Computed values

RPBE against the same mixture relaxed again gives AlCu<sub>2</sub>Ca [P6<sub>3</sub>/mmc] (compare: mixture) an energy in RPBE above the mixture of its competing phases of -9 meV per atom.

RPBE against the same mixture relaxed again gives Zn<sub>3</sub>AgMg<sub>6</sub> [P6<sub>3</sub>mc] (compare: mixture) an energy in RPBE above the mixture of its competing phases of 32 meV per atom.

RPBE against the same mixture relaxed again gives Sc2Mg6N [P-3m1] (compare: mixture) an energy in RPBE above the mixture of its competing phases of 10 meV per atom.

RPBE against the same mixture relaxed again gives V<sub>3</sub>TiO [P4/nmm] (compare: mixture) an energy in RPBE above the mixture of its competing phases of 4 meV per atom.

RPBE against the same mixture relaxed again gives ZnAlSbTe [R3m] (compare: mixture) an energy in RPBE above the mixture of its competing phases of 7 meV per atom.

RPBE against the same mixture relaxed again predicts that Ga<sub>2</sub>BeO<sub>4</sub> [P2<sub>1</sub>/m] (compare: mixture) has an energy in RPBE above the mixture of its competing phases of 7 meV per atom.

RPBE against the same mixture relaxed again predicts that Ni2InGa [Pmm2] (compare: mixture) has an energy in RPBE above the mixture of its competing phases of 34 meV per atom.

RPBE against the same mixture relaxed again predicts that ULi<sub>3</sub>F<sub>6</sub> [Cmcm] (compare: mixture) has an energy in RPBE above the mixture of its competing phases of 18 meV per atom.

RPBE against the same mixture relaxed again predicts that HfO [P-62m] (compare: mixture) has an energy in RPBE above the mixture of its competing phases of 138 meV per atom.

RPBE against the same mixture relaxed again gives In<sub>6</sub>SnO<sub>14</sub>H<sub>7</sub> [P1] (compare: mixture) an energy in RPBE above the mixture of its competing phases of 19 meV per atom.